First-principles data

transition-state theory on PBEsol predicts that one Cu adatom at the A step of Ru(0001), the step with a square microfacet (remark: the same calculation in r2SCAN+rVV10 missed its lab check on barriers) has a rate per path of hopping along the step's foot (25 °C) of 2900 s⁻¹, a rate per path of hopping along the step's foot (100 °C) of 210000 s⁻¹, a rate per path of hopping along the step's foot (250 °C) of 2.8e+07 s⁻¹ and a rate per path of hopping along the step's foot (400 °C) of 4.3e+08 s⁻¹.
transition-state theory on r2SCAN+rVV10 with RPBE's prefactor predicts that one Ru adatom at the A step of Co(0001), the step with a square microfacet (remark: this method missed its lab check on barriers; only a scale, as the barrier is under 3 kT) has a rate per path of hopping along the step's foot (400 °C) of 1.6e+11 s⁻¹.
transition-state theory on RPBE with PBEsol's prefactor gives one adsorbed Cu atom at a step along the close-packed direction of Cu(100) with an alternating Cu–Ru edge (remark: the same calculation in r2SCAN+rVV10 missed its lab check on barriers; the added element's arrangement is assumed) a rate per path of hopping along the step's foot (25 °C) of 9.1e+07 s⁻¹, a rate per path of hopping along the step's foot (100 °C) of 7.7e+08 s⁻¹, a rate per path of hopping along the step's foot (250 °C) of 8.7e+09 s⁻¹ and a rate per path of hopping along the step's foot (400 °C) of 3.4e+10 s⁻¹.
transition-state theory on PBEsol with r2SCAN+rVV10's prefactor gives a single Ir adatom at an Si-substituted B-type step of Ir(111), with every second edge atom replaced by Si (remark: the same calculation in r2SCAN+rVV10 missed its lab check on barriers; the adatom is metastable, as it's lower once it enters or rearranges the surface; the added element's arrangement is assumed) a rate per path of hopping along the step's foot (25 °C) of 4.1e-11 s⁻¹, a rate per path of hopping along the step's foot (100 °C) of 1.6e-06 s⁻¹, a rate per path of hopping along the step's foot (250 °C) of 0.29 s⁻¹ and a rate per path of hopping along the step's foot (400 °C) of 230 s⁻¹.
transition-state theory on RPBE with PBEsol's prefactor gives a lone Cu adatom at a step of Ta(110) whose edge runs along a close-packed row (remark: the same calculation in r2SCAN+rVV10 missed its lab check on barriers) a rate per path of hopping along the step's foot (25 °C) of 1.3e+07 s⁻¹, a rate per path of hopping along the step's foot (100 °C) of 1.5e+08 s⁻¹, a rate per path of hopping along the step's foot (250 °C) of 2.5e+09 s⁻¹ and a rate per path of hopping along the step's foot (400 °C) of 1.2e+10 s⁻¹.
transition-state theory on r2SCAN+rVV10 with PBEsol's prefactor predicts that a single Pt adatom at an A step (with a square microfacet) of Pt(111) (remark: this method missed its lab check on barriers; the slab's magnetism may be an artefact) has a rate per path of hopping along the step's foot (25 °C) of 0.0069 s⁻¹, a rate per path of hopping along the step's foot (100 °C) of 6.2 s⁻¹, a rate per path of hopping along the step's foot (250 °C) of 15000 s⁻¹ and a rate per path of hopping along the step's foot (400 °C) of 1.1e+06 s⁻¹.
transition-state theory on PBEsol with r2SCAN+rVV10's prefactor gives a lone Ag adatom at a step of Mo(110) whose edge runs along a close-packed row (remark: the same calculation in r2SCAN+rVV10 missed its lab check on barriers) a rate per path of hopping along the step's foot (25 °C) of 2e+08 s⁻¹, a rate per path of hopping along the step's foot (100 °C) of 1.2e+09 s⁻¹, a rate per path of hopping along the step's foot (250 °C) of 8.6e+09 s⁻¹ and a rate per path of hopping along the step's foot (400 °C) of 2.6e+10 s⁻¹.
transition-state theory on r2SCAN+rVV10 gives an Al adatom at a close-packed step edge on Al(100) (remark: this method missed its lab check on barriers) a rate per path of hopping along the step's foot (25 °C) of 2.7e+07 s⁻¹, a rate per path of hopping along the step's foot (100 °C) of 3.1e+08 s⁻¹, a rate per path of hopping along the step's foot (250 °C) of 5.2e+09 s⁻¹ and a rate per path of hopping along the step's foot (400 °C) of 2.5e+10 s⁻¹.